## Ru2Co2NiAl5, (11-20) film, about 8 Å thick (on the ordered crystal's own axes), with Ga for the outermost Al
vdW-DF3-opt1 results
theoretical Eg: 0.0 eV

## (11-20)-oriented Sc4IrCoNi2 surface (space group R-3m), t_film = 8.9 Å
HSE06 results
theoretical Eg: 0.0 eV

## NbPtS2Se2 (space group Pm), 2D form, N = 3 layers
HSE06+D3(BJ) results
theoretical Eg: 0.0 eV

## Bi2In2GaSbSe9 (space group Cm)
HSE06+D3 results
remark: doubtful: the cells may differ in a second way, such as a distortion that only some of them made, so their differences needn't come from the stated change
theoretical Eg: 0.9 eV